{"compound": "monoclinic hafnia", "space_group": "P2_1/c", "system": "nitrogen–vacancy complex (N_O–V_O), charge +3, on the O site with 3 Hf at 2.04 to 2.14 Å, atom: Hf with 5 O at 2.06 to 2.16 Å and 1 N at 2.15 Å, 2.2 Å from the defect", "method": "PBEsol ΔSCF on r2SCAN geometries", "remark": "such values missed their lab check, which had only other elements; the frozen core may make Hf's shifts 10 to 20% too large", "change in hafnium 4f binding energy from its perfect-crystal value [eV]": 0.47}
{"compound": "monoclinic HfO2(001) on amorphous SiO2", "system": "Hf atom (bonded to 6 O at 2.03 to 2.25 Å and 1 H at 2.04 Å; bonded to the added H; 1.0 Å into the monoclinic HfO2 from the interface) at an O vacancy with added 2 H (charge 0; 0.3 Å into the amorphous SiO2 from the interface) in a stack", "method": "HSE06 ΔSCF", "remark": "atoms' shifts narrowly missed their lab check; one small model of the interface; atoms move off their sites; the frozen core made Hf's shifts 21% too large in test molecules", "Hf 4f CLS vs. the average BE in the defect-free m-HfO2 interior [eV]": 0.17}
{"compound": "TiN(001)/a-HfO2/TiN(001) MIM structure with 5.2 added oxygen atoms per nm²", "system": "Hf atom (bonded to 5 O at 1.89 to 2.12 Å; 3.5 Å from the defect's centre; 3.4 Å into the amorphous HfO2 from the electrode's outer plane) at La on Hf's site (2.9 Å into the amorphous HfO2 from the electrode's outer plane) in a stack", "method": "PBEsol ΔSCF on r2SCAN geometries", "remark": "atoms' shifts narrowly missed their lab check; one small model of the interface; the stack has a lower, rebuilt form; includes a wider rearrangement of the stack; atoms move off their sites; the frozen core made Hf's shifts 21% too large in test molecules", "Hf 4f core-level shift (CLS) referenced to the same atom in the defect-free cell [eV]": -0.75, "Hf 4f initial-state shift referenced to the same atom without the defect [eV]": -0.84, "Hf 4f ΔBE, final-state part (with defect minus without, same atom) [eV]": 0.09}